Crystal & Symmetry & System & Method & Remark & Result \\
\hline
ZnO & - & Mg substituting for Zn next to a vacancy on the Zn sublattice, charge 0, spin 1, about C1 symmetry, nucleus: Zn with 4 O at 1.94 to 2.01 Å, 5.31 Å from the atom with the most spin & hybrid DFT (HSE06) & the isotropic part lacks core polarization & ⁶⁷Zn isotropic hyperfine interaction A$_{iso}$ -8.86 MHz; ⁶⁷Zn dipolar hyperfine coupling T (A∥ = a$_{iso}$ + 2T) -0.81 MHz \\
pristine W(110) & - & reaction CH3O3S* → CH3O2S* + O* at a full inhibitor layer of methanesulfonic acid (bound by MeSO3H → CH3SO3* + ½ H2; 6.1 per nm²), 1.48 nm² cell & transition-state theory on optB88-vdW//r²SCAN+rVV10 & r2SCAN+rVV10 missed its lab check on layers' densities and losses; faster ways of decomposing weren't searched; the products may lie far above their lowest places & log10(r$_{net}$ / s⁻¹) per site at 150 °C, competing reactions neglected 0.5; log10(r$_{net}$ / s⁻¹) per site at 250 °C, competing reactions neglected 3.0; log10(r$_{net}$ / s⁻¹) per site at 350 °C, competing reactions neglected 4.7; log10(r$_{net}$ / s⁻¹) per site at 450 °C, competing reactions neglected 5.9 \\
4H-SiC & - & Bi substituting for Si, 4H polytype, hexagonal (h) Si site, charge +1 & PBEsol (partly with r²SCAN force constants) + T-matrix & not checked against measurements; the defect's scattering is probably a little low; a weak resonance can come from the cell's size; from a small supercell, whose images affect the defect strongly & resonant frequency of phonon–defect scattering 3.4 THz \\
intermediate in the aqueous cleavage of the Si-Cl bond of SiCl(OH)2-Cl by water & - & 3 further explicit waters, in pure water, associative path; at this point: adduct & B3LYP-D4/C-PCM & - & Si–Cl distance to the leaving group 2.113 Å \\
bare (110) face of NiAl & - & HfCl4 adsorbed, 0.92 nm² cell & transition-state theory on optB88-vdW//r²SCAN+rVV10 & not checked against measurements & Arrhenius activation energy for molecular desorption (250 °C) 1.33 eV; log10 of the molecular desorption rate constant in s⁻¹ at 150 °C 0.9; log10 of the molecular desorption rate constant in s⁻¹ at 250 °C 4.0; log10 of the molecular desorption rate constant in s⁻¹ at 350 °C 6.0; log10 of the molecular desorption rate constant in s⁻¹ at 450 °C 7.5 \\
amorphous InGaZnO_x (In/Ga/Zn molar ratio 10/1/1) & - & In atom (neighbours O at 1.97, 2.09, 2.10, 2.23 and 2.33 Å; nearest metal In at 3.13 Å; 2.97 Å from the defect) at interstitial H (charge 0; as H on metal; nearest metals Zn at 1.8 Å, In at 2.4 Å, Ga at 2.7 Å, In at 3.0 Å and Ga at 3.1 Å) & DFT (r2SCAN) & a learned potential made the glass; this form is never the stable one in HSE06 & l = 0 component of the spin population in the atom's PAW augmentation sphere -0.001 electrons; α minus β p-electron population in the atom's PAW sphere -0.002 electrons; d component of the site-projected spin magnetisation (PAW sphere) 0.000 electrons \\
amorphous SiO$_2$ with a methylated surface, used as a model of SiOCH, having 2.8 Si-CH$_3$ and 1.4 OH per square nanometer & - & reaction O-H* + TaCl5 → O-TaCl4* + HCl at a full inhibitor layer of (dimethylamino)trimethylsilane (bound by SiMe3(NMe2) + H* → SiC3H9* + C2H7N; 0.7 per nm²), 1.45 nm² cell, gas at 10 Pa & transition-state theory on optB88-vdW//r²SCAN+rVV10 & not checked against measurements; one patch of a glass that a learned potential made; the slab may have a lower form; with estimated vibrations & log10(r$_{net}$ / s⁻¹) per site at 250 °C, competing reactions neglected -13.3; log10(r$_{net}$ / s⁻¹) per site at 400 °C, competing reactions neglected -10.5; log10(r$_{net}$ / s⁻¹) per site at 550 °C, competing reactions neglected -8.7 \\
RuAl & Pm-3m & Re substituting for Al & RPBE & not checked against measurements & relative formation energy of Re (most stable site = 0) under extreme Ru-rich conditions, at which a native defect forms at no energy cost 0.00 eV; relative formation energy of Re (most stable site = 0) under extreme Al-rich conditions, at which a native defect forms at no energy cost 0.00 eV; defect formation energy relative to the lowest-energy Re site, with chemical potentials halfway between their extremes 0.00 eV \\